Calculated properties

Q: What does hybrid DFT (HSE06) give for wurtzite Zn0.67Mg0.33O with Ca on 8.33% of the cation sites (stress-free, one quasi-random Zn28Mg16Ca4O48 cell) (remark: not checked against measurements)?
A: The longitudinal sound velocity v_33^D is 6.66 km/s.

Q: What does r²SCAN+rVV10 give for wurtzite AlN with Mg on 25% of the cation sites and Ti on 25% of the cation sites (stress-free, one quasi-random Al24Mg12Ti12N48 cell)?
A: The longitudinal sound velocity v_33^D is 8.63 km/s.